Simulation summary

- monoclinic HfO2 (space group P21/c), Sn on Hf's site, charge -1, spin 1/2, about C1 symmetry, nucleus: O with 2 Hf at 2.01 to 2.10 Å and 1 Sn at 2.06 Å, 2.06 Å from the atom with the most spin: r2SCAN on HSE06 geometries (remark: this charge is never the stable one; in a test radical the isotropic part was over 25% off the all-electron value) isotropic ¹⁷O hyperfine coupling a -62.8 MHz, axial ¹⁷O hyperfine coupling b (A∥ = a + 2b) -9.26 MHz
- α-quartz silica, B replacing Si, charge +1, spin 1, about C2 symmetry, nucleus: O with 2 Si at 1.59 to 1.63 Å, 2.61 Å from the atom with the most spin, mean of 2 alike: r2SCAN on HSE06 geometries (remark: a lower, rearranged state exists; HSE06, which gave the structure, may spread the hole too far; in a test radical the isotropic part was over 25% off the all-electron value) isotropic ¹⁷O hyperfine coupling a -3.96 MHz, axial ¹⁷O hyperfine coupling b (A∥ = a + 2b) -5.77 MHz